Calculated properties

Calculations on the aqueous conversion of [Sc(C2H4NO2)(OH)(H2O)4]⁺ (pentagonal bipyramidal, singlet, ligand bound by 1 amine N and 1 carboxyl O) to [Sc(C2H4NO2)(OH)(H2O)3]⁺ (octahedral, singlet, ligand bound by 1 amine N and 1 carboxyl O) (balanced by liquid water; ligand, in any protonation state: glycinate) with LC-ωPBE-D3(BJ)/SMD//B3LYP-D4 with no outer waters (remark: not checked against measurements) yield a Gibbs energy change under standard-state conditions at 25 °C of -10.1 kJ/mol.
Calculations on the aqueous conversion of [Zn(C7H3NO4)(H2O)4] (octahedral, singlet, ligand bound by 1 carboxyl O and 1 ring N) to [Zn(C7H3NO4)(H2O)2] (trigonal bipyramidal, singlet, ligand bound by 2 carboxyl O and 1 ring N) (balanced by liquid water; ligand, in any protonation state: dipicolinate) with PBE0-D3(BJ)/SMD//B3LYP-D4 with no outer waters (remark: not checked against measurements) yield a Gibbs energy change under standard-state conditions at 25 °C of -22.3 kJ/mol.
Calculations on the aqueous conversion of [Y(C2H5O7P2)(H2O)6] (square antiprismatic, singlet, ligand bound by 2 phosphoryl O, protonated at alcohol O and phosphoryl O) to [Y(C2H5O7P2)(H2O)5] (dodecahedral, singlet, ligand bound by 3 phosphoryl O, protonated at alcohol O and phosphoryl O) (balanced by liquid water; ligand, in any protonation state: 1-hydroxyethane-1,1-diphosphonate) with LC-ωPBE-D3(BJ)/SMD//B3LYP-D4 with no outer waters (remark: not checked against measurements) yield a Gibbs energy change under standard-state conditions at 25 °C of -8.5 kJ/mol.
With LC-ωPBE-D3(BJ)/SMD//B3LYP-D4 with no outer waters, we obtain for the aqueous conversion of [Y(C2H6O7P2)(H2O)7]⁺ (capped square antiprismatic, singlet, ligand bound by 2 phosphoryl O, protonated at alcohol O and phosphoryl O ×2) to [Y(C2H6O7P2)(H2O)6]⁺ (square antiprismatic, singlet, ligand bound by 2 phosphoryl O, protonated at alcohol O and phosphoryl O ×2) (balanced by liquid water; ligand, in any protonation state: 1-hydroxyethane-1,1-diphosphonate) (remark: not checked against measurements) a Gibbs energy change under standard-state conditions at 25 °C of -18.7 kJ/mol.
Calculations on the aqueous conversion of [Hg(C2H3O2)2(H2O)2] (distorted seesaw, singlet, ligand bound by 2 carboxyl O) to [Hg(C2H3O2)2(H2O)] (T-shaped, singlet, ligand bound by 2 carboxyl O) (balanced by liquid water; ligand, in any protonation state: acetate) with PBE0-D3(BJ)/SMD//B3LYP-D4 with no outer waters (remark: not checked against measurements) yield a Gibbs energy change under standard-state conditions at 25 °C of -9.6 kJ/mol.
Calculations on the aqueous conversion of [Bi(C2H8N2)(OH)(H2O)4]²⁺ (distorted pentagonal bipyramidal, singlet, ligand bound by 2 amine N) to [Bi(C2H8N2)(OH)(H2O)2]²⁺ (square pyramidal, singlet, ligand bound by 2 amine N) (balanced by liquid water; ligand, in any protonation state: ethylenediamine) with LC-ωPBE-D3(BJ)/SMD//B3LYP-D4 with no outer waters (remark: not checked against measurements) yield a Gibbs energy change under standard-state conditions at 25 °C of -20.4 kJ/mol.
With r2SCAN-D4/SMD//B3LYP-D4 with no outer waters, we obtain for the aqueous conversion of [La(C3H3O4)(H2O)8]²⁺ (tricapped trigonal prismatic, singlet, ligand bound by 1 carboxyl O, protonated at carboxyl O) to [La(C3H3O4)(H2O)7]²⁺ (capped square antiprismatic, singlet, ligand bound by 2 carboxyl O, protonated at carboxyl O) (balanced by liquid water; ligand, in any protonation state: malonate) (remark: not checked against measurements) a Gibbs energy change under standard-state conditions at 25 °C of -4.3 kJ/mol.
Calculations on the aqueous conversion of [As(C4H2O6)(OH)3]²⁻ (octahedral, singlet, ligand bound by 2 alcohol O and 1 carboxyl O) to [As(C4H3O6)(OH)4]²⁻ (octahedral, singlet, ligand bound by 1 alcohol O and 1 carboxyl O, protonated at alcohol O) (balanced by liquid water; ligand, in any protonation state: L-tartrate) with LC-ωPBE-D3(BJ)/SMD//B3LYP-D4 with no outer waters (remark: not checked against measurements) yield a Gibbs energy change under standard-state conditions at 25 °C of 4.7 kJ/mol.
Calculations on the aqueous conversion of [Y(C4H5O6)(H2O)6]²⁺ (dodecahedral, singlet, ligand bound by 1 alcohol OH and 1 carboxyl O, protonated at alcohol O, carboxyl O and coordinated alcohol O) to [Y(C4H5O6)(H2O)7]²⁺ (dodecahedral, singlet, ligand bound by 1 carboxyl O, protonated at alcohol O ×2 and carboxyl O) (balanced by liquid water; ligand, in any protonation state: L-tartrate) with LC-ωPBE-D3(BJ)/SMD//B3LYP-D4 with no outer waters (remark: not checked against measurements) yield a Gibbs energy change under standard-state conditions at 25 °C of 30.3 kJ/mol.
Calculations on the aqueous conversion of [BaF(OH)(H2O)4] (octahedral, singlet) to [BaF(OH)(H2O)6] (dodecahedral, singlet) (balanced by liquid water) with ωB97M-V/SMD//B3LYP-D4 with 12 explicit outer waters and a learned potential's vibrations (remark: not checked against measurements; unsure by about 10 kJ/mol) yield a Gibbs energy change under standard-state conditions at 25 °C of 7.0 kJ/mol.
Calculations on the aqueous conversion of [Mn(C2O4)2(H2O)2]²⁻ (distorted octahedral, sextet, ligand bound by 4 carboxyl O) to [Mn(C2O4)2(H2O)3]²⁻ (octahedral, sextet, ligand bound by 3 carboxyl O) (balanced by liquid water; ligand, in any protonation state: oxalate) with r2SCAN-D4/SMD//B3LYP-D4 with no outer waters (remark: not checked against measurements) yield a Gibbs energy change under standard-state conditions at 25 °C of 21.3 kJ/mol.
Calculations on the aqueous conversion of [Hf(C2H3O2)(OH)2(H2O)4]⁺ (distorted dodecahedral, singlet, ligand bound by 2 carboxyl O) to [Hf(C2H3O2)(OH)2(H2O)2]⁺ (octahedral, singlet, ligand bound by 2 carboxyl O) (balanced by liquid water; ligand, in any protonation state: acetate) with LC-ωPBE-D3(BJ)/SMD//B3LYP-D4 with no outer waters (remark: not checked against measurements) yield a Gibbs energy change under standard-state conditions at 25 °C of -6.6 kJ/mol.